DFT results

crystal & system & functional & remark & quadrupole coupling C_Q of ⁶⁷Zn [MHz] & field-gradient asymmetry η \\
\hline
amorphous-phase InGaZnO4 & Zn atom (neighbours O at 1.98, 1.99, 1.99 and 2.05 Å; nearest metal Zn at 3.00 Å; 2.2 Å from the defect) at an O vacancy (charge +2; the missing O was bonded to 1 In, 1 Ga and 2 Zn; nearest metals Ga at 2.0 Å, Zn at 2.1 Å, Zn at 2.2 Å, In at 2.4 Å and Ga at 3.5 Å) & LAK on r²SCAN geometries & such values missed their lab check; a learned potential made the glass & 22.7 & 0.66 \\
amorphous InGaZnO_x (In/Ga/Zn molar ratio 2/2/1) & Zn atom (bonded to 4 O at 1.92 to 2.06 Å), sample 7, generated by quenching, no defect introduced & r2SCAN meta-GGA & such values missed their lab check; a learned potential made the glass & 16.0 & 0.72 \\
amorphous In-Ga-Zn oxide (In:Ga:Zn = 1:1:4) & Zn atom (with a share of the trapped electrons; neighbours O at 2.01, 2.02 and 2.04 Å; nearest metal Zn at 2.55 Å; 1.87 Å from the defect) at an O vacancy (charge 0; the missing O was bonded to 4 Zn; nearest metals Zn at 1.7 Å, Zn at 1.9 Å, Zn at 1.9 Å, Zn at 3.0 Å and In at 3.4 Å) & r2SCAN meta-GGA & such values missed their lab check; a learned potential made the glass & -10.1 & 0.33 \\